[MS0] Sn5S4Se6 (No. 156) (remark: doubtful: it includes the strain energy of another functional's geometry): energy of formation = -0.35 eV/atom